amorphous SiOₓ with x = 1.5 (modelled as Si44O66), one H2O molecule, at one cell's bottleneck, in a ring of 10 Si and 9 O atoms, centred 2.52 Å from the nearest atom of the undisturbed glass, closest contact H to O 1.76 Å by r²SCAN+rVV10 (remark: not checked against measurements; the glass is a bond-switching model) => barrier to permeation (highest point of the easiest path through the glass, relative to the free gas) -0.21 eV, barrier to diffusion (highest point of the easiest path through the glass, relative to the lowest site) 0.44 eV, zero-point correction to the barrier to permeation 0.09 eV
wurtzite CoO(0001) with 5.7 bridging OH per nm² (a model of cobalt's native oxide), reaction pyridine → C5H4N* + H* (by C-H scission), 1.40 nm² cell by HSE06-D3(BJ)//r²SCAN+rVV10 (remark: not checked against measurements; other bonds change too) => reaction energy (from the separated reactants to the adsorbed products) -0.66 eV
amorphous MoO3 with 4.1 OH per nm² (a model of molybdenum's native oxide), reaction O-[C6H11]* + MoO2Cl2 → O-MoO2Cl* + [C6H11]Cl at a full inhibitor layer of 3-hexyne (bound by hexyne + H* → C6H11*; 2.7 per nm²), less one molecule per cell,, 1.46 nm² cell, gas at 10 Pa by transition-state theory on optB88-vdW//r²SCAN+rVV10 (remark: not checked against measurements; an unconfirmed saddle; one patch of a glass that a learned potential made; with estimated vibrations) => log10 of the net rate per site in s⁻¹, ignoring competing reactions (250 °C) -14.0, log10 of the net rate per site in s⁻¹, ignoring competing reactions (400 °C) -11.1, log10 of the net rate per site in s⁻¹, ignoring competing reactions (550 °C) -9.2
the gas-phase reaction Co(EtCp)2 → Co + [CH3][CH2][C]1[CH][CH][CH][CH]1[CH]1[CH][CH][CH][C]1[CH2][CH3] by optB88-vdW//PBE0-D3(BJ) (remark: the same calculation in ωB97M-V missed its lab check on main-group barriers; the saddle lies below the separated products; a ground state's spin is unsure; a bond opens before this saddle, over an unknown barrier; the products need a change of spin) => activation enthalpy at 298 K (one step) 250.8 kJ/mol